crystal	symmetry	case	functional	remark	result
CsRb4I5	Immm	-	DFT-r2SCAN	-	hole mass (harmonic mean over directions) 1.260 m_e
orthorhombic HfS4Sn	Imma	-	DFT-PBEsol	-	hole mass (harmonic mean over directions) 0.323 m_e
monoclinic CaI4Tl2	C2/m	-	DFT-r2SCAN	-	hole mass (harmonic mean over directions) 0.523 m_e
monoclinic Al8GaN10Sc	C2/m	-	r2SCAN+rVV10	-	hole mass (harmonic mean over directions) 0.578 m_e
orthorhombic Ga2InP2Sb	Imm2	-	DFT-r2SCAN	doubtful	hole mass (harmonic mean over directions) 0.129 m_e
chloromagnesite (magnesium dichloride)	-	two-dimensional (2D) nanosheet, layer number N = 1	PBEsol+D3	-	hole mass (harmonic mean over directions) 0.901 m_e
monoclinic BiBrCsI5Sn	Cc	-	DFT-r2SCAN	-	hole mass (harmonic mean over directions) 1.650 m_e
Ca2SCl2	P-3m1	-	PBEsol+D3	doubtful	hole mass (harmonic mean over directions) 0.896 m_e
monoclinic BeI3Rb	C2/m	-	DFT-r2SCAN	doubtful	hole mass (harmonic mean over directions) 1.774 m_e
monoclinic CsHSe	P21/m	-	r2SCAN+SOC	-	hole mass (harmonic mean over directions) 1.010 m_e
triclinic CdHgMg2Se2Te2	P1	-	WC	-	hole mass (harmonic mean over directions) 0.256 m_e; energy of mixing from Mg2CdHgTe4 and Mg2CdHgSe4 in the I-4 structure 5.553 meV/atom
triclinic Al3Ga2NP4	P1	-	DFT-r2SCAN	doubtful	hole mass (harmonic mean over directions) 0.424 m_e